First-principles data

o-HfO₂ [Pca2₁, orthorhombic], Mnᵢ, in the energetically most favorable arrangement on its migration route
functional: r2SCAN meta-GGA
remark: depends on the cell's size; the supercell may bias an open shell's anisotropy; not checked against measurements
lowest of the three principal elastic dipole components, charge +3, Fermi level pinned to the VBM (positive = lattice dilation): 13.6 eV
middle principal elastic dipole moment at charge +3, Fermi level at VBM (sign convention: positive expands the crystal): 16.7 eV
maximum eigenvalue of the elastic dipole tensor P_ij for q = +3 and E_F = E_VBM (positive = expansive): 33.5 eV